Computed values

With scalar-relativistic Hartree-Fock, we obtain for a pair of neutral Mn and I atoms in vacuum (lowest-energy spin-unrestricted solution found) (remark: unlike r2SCAN's) a net number of unpaired electrons at 1 Å of 0.00, a net number of unpaired electrons at 1.8 Å of 6 and a net number of unpaired electrons at 2 Å of 6.
Calculations on Mn substituting for Al at the Σ5 (310)[001] symmetric tilt grain boundary in CsCl-type RuAl (3.55 solute atoms per nm²) with PBEsol + Landauer transport (remark: the same calculation in r2SCAN missed its lab check on pure metals' clean boundaries; what a magnetic solute adds depends strongly on the functional; may not be converged) yield a solute-induced increase in specific grain boundary resistance of 0 fΩ m², a Sharvin-corrected specific resistance of 2.24 fΩ m², a mean electron reflectance of 74.6 % and a specific Landauer conductance (per unit area) of 0.3330 ×10¹⁵ S/m².
With DD-RSH-CAM + a hydrogenic model with r2SCAN's band mass, we obtain for a Co_C center in zinc-blende silicon carbide (remark: less sure for a partly filled d or f shell; a lower state may be missing; this method missed its lab check) a (+/0) defect level above the top of the valence band of 2.40 eV and a (+/0) defect level below the bottom of the conduction band of 0.04 eV.
Calculations on an In atom (bonded to 5 O; 3.67 Å from the defect) at an O vacancy (charge +2; the missing O was bonded to 1 In and 3 Zn; nearest metals Zn at 2.4 Å, Zn at 2.4 Å, Zn at 2.4 Å, In at 2.6 Å and Zn at 3.1 Å) in amorphous InGaZnO_x (In/Ga/Zn molar ratio 1/1/4) with DFT (r2SCAN) (remark: not checked against measurements; a learned potential made the glass; includes a lasting rearrangement of the glass; without the cell's charged background, about 0.2 eV higher per unit of positive charge; with the core hole its sign may differ) yield a ΔEB(In 1s, initial state) with respect to the pristine-film In average of 0.38 eV and an In 1s binding energy shift without final-state effects, relative to the same atom in the absence of the defect of 0.08 eV.
Calculations on host Al-O bond close to the interface of an amorphous Al₂O₃ film on amorphous InGaZnO₄ (0.3 Å into the amorphous InGaZnO4 from interface 1, total charge 0, reaction: among the atoms of Al-O + H2, a step that breaks In-O, Zn-O, Zn-O and H-H and forms Zn-O, Zn-H, Zn-O and O-H) with HISS (remark: one path at one site in one model; not checked against measurements) yield an energy of reaction (final minus initial state) of 0.91 eV.
With HSE06 on r2SCAN+rVV10 geometries, we obtain for a coherent, periodic (001) multilayer of perovskite-phase SrTiO₃ and CaHfO₃ (1:1 cation layers per repeat, no external stress) (remark: not checked against measurements) an energy with respect to 0.5 SrTiO₃ + 0.5 CaHfO₃ in their perovskite phases of 126.1 meV per formula unit.
Calculations on CsCl-type LuHg [Pm-3m] with PBEsol + Boltzmann transport with electron-phonon scattering (remark: the same calculation in r2SCAN missed its lab check) yield a phonon contribution to the electrical resistivity at 295 K of 23.5 μΩ-cm and an electron mean free path λ at 295 K, from the ρλ product and the phonon-limited resistivity of 5.06 nm.
Calculations on the gas-phase reaction VCl4 → VCl3 + Cl with a collision-limit estimate on ωB97M-V//PBE0-D3(BJ) (remark: not checked against measurements; unsure, as CCSD(T) disagrees) yield a log10 of the upper limit to the high-pressure-limit rate constant (s⁻¹) at 200 °C of -13.1, a log10 of the upper limit to the high-pressure-limit rate constant (s⁻¹) at 300 °C of -7.8 and a log10 of the upper limit to the high-pressure-limit rate constant (s⁻¹) at 400 °C of -4.1.